formula; space group; system; method; reaction energy for hydrolysis to HCl [eV per H₂O]
LiRaCl₃; #167; anion: Cl; r²SCAN; 0.70